First-principles data

With r2SCAN+rVV10, we obtain for the (0001) surface of As2SeS2 (space group R-3m) a VBM depth below vacuum of 5.88 eV.

With r²SCAN, we obtain for the CuZn₂AlSe₄ (102) surface (space group I-4, No. 82) an E_surf of 0.48 J/m2.

Calculations on scandium carbodiimide (space group R-3c, No. 167) with HSE06 yield an atomic volume of 13.6 Å3/atom.

With r²SCAN, we obtain for the HfVW (121) surface (space group Imma, No. 74) (remark: on (121), with the saddle 0.92 eV below the gas) an activation barrier Ea for dissociative adsorption of H₂O(g) calculated with the r2SCAN functional of 0.00 eV.

Calculations on an oxygen interstitial (Oᵢ) in Sb₂SiTe₄ (space group R-3m, No. 166) with a hydrogen-like model (on r2SCAN+rVV10's band mass) (remark: a hydrogen-like estimate) yield an acceptor ionisation energy (EA − EV) of 0.00 eV and a distance of the deepest charge transition level from the closer band edge of 0.00 eV.

Calculations on MgBe2As2 (space group P-3m1) with DD-r2SCANH with spin-orbit coupling yield a calculated energy band gap of 1.17 eV.

With r²SCAN, we obtain for strontium orthoborate (space group R-3c, No. 167) an E_f(V_O) at the surface of 6.41 eV.

With r2SCAN+rVV10, we obtain for ordered Mg₀.₇₅Hg₀.₂₅S (space group P-43m, No. 215) a calculated smallest valence-to-conduction band separation at the same k-point of 2.40 eV.

Calculations on potassium perchromate (space group I-42m, No. 121) with r²SCAN yield an E_form of -1.27 eV per atom.

Calculations on Be₈Sn₈BiAs₁₂P₃ (space group C2, No. 5) (anion: P) with r2SCANh yield a hydrolysis reaction energy ΔE for PH₃ generation of -2.60 eV per H₂O.

With r2SCAN+D4, we obtain for YBi7Ge8Te20 (space group P3m1) an E_form of -0.24 eV per atom.

With the study of a defect in DD-RSH-CAM (with r2SCAN's lattice and size correction), we obtain for zinc at the gallium position (Zn_Ga) in ordered Ga₀.₂₅Al₁.₇₅O₃ (space group R-3, No. 148) a DD-RSH-CAM donor transition level below the conduction band minimum of 7.47 eV, a defect acceptor level above the VBM (DD-RSH-CAM) of 2.36 eV and a depth of the deepest CTL from the closest band edge (DD-RSH-CAM functional) of 2.36 eV.

Calculations on Al at infinite dilution in Co₇NiSi₁₆ (space group Fm-3m, No. 225) with r²SCAN yield an Al solution enthalpy of -0.14 eV, a ΔH_sol(Al) at saturation of 0.23 eV and a relaxation volume of the Al solute of 3.1 Å³.

With HSE06, we obtain for ordered Ba₀.₂Sr₀.₈O (space group C2/m, No. 12) a calculated smallest valence-to-conduction band separation at the same k-point of 4.43 eV and a calculated fundamental gap including spin–orbit effects of 4.34 eV.

With r²SCAN, we obtain for CuZn₃₅O₃₆ (space group P3m1, No. 156) an atomic volume of 11.8 Å3/atom.

Calculations on Cs10As2S8BrCl3 (space group Cm) with HSEsol yield a calculated energy band gap of 3.41 eV.